Crystal, Symmetry, Theory, Remark, Magnetic moment [μB per atom]
cubic Co3In7, "Im-3m, No. 229", r²SCAN, -, 0.00
monoclinic WSiO5, "C2/c, No. 15", HSE, -, 0.00
orthorhombic Ho4GeSi3, "Pmm2, No. 25", r²SCAN, 4f moments left out, 0.00
rhombohedral Cu6Au, "R-3m, No. 166", r²SCAN, -, 0.00
cubic Cd12Zn3SiSe16, "I-43m, No. 217", r2SCAN+rVV10, -, 0.00
beta-ZrNBr, -, r2SCAN+rVV10, -, 0.00
double perovskite LiLa2IrO6, -, r²SCAN, the magnetic order is undecided, 0.20
RhZn8Si7Sb16, I-4, HSEsol, -, 0.03
tetragonal FePb2, "I4/mcm, No. 140", r²SCAN, -, 0.95
tetragonal NdZrIr, "P4/nmm, No. 129", r²SCAN, 4f moments left out, 0.00
orthorhombic Tb5CoBi2, "Pnma, No. 62", r²SCAN, 4f moments left out; the magnetic order is undecided, 0.04
monoclinic SrCa(CO3)2, "P2_1/m, No. 11", r²SCAN, -, 0.00
GaAlAsP, R3m, r²SCAN, -, 0.00
Cu7Mn11O24, P1, r2SCAN+U, -, 0.86
triclinic Na3InO3, "P-1, No. 2", r²SCAN, -, 0.00
Sb2Te3, Pnma, HSE06+D3, -, 0.00
GeMo31S64, P-6m2, r2SCAN+rVV10, -, 0.00
FeCo6Ga5, P-3m1, r²SCAN, the magnetic order is undecided, 0.00
cubic AgIn5O8, "F-43m, No. 216", r2SCAN+rVV10, -, 0.00
orthorhombic Ga2AlN3, "Imm2, No. 44", HSE, -, 0.00
monoclinic SiXe15N16H16O48F32, "Cm, No. 8", r2SCAN+D4, -, 0.00
BaPd(SeO3)2, C2/c, r2SCAN+rVV10, -, 0.00
Ti3Rh2Cd3, P-62m, r²SCAN, the magnetic order is undecided, 0.00
hexagonal Ti2TaAlC2, "P6_3/mmc, No. 194", r²SCAN, -, 0.00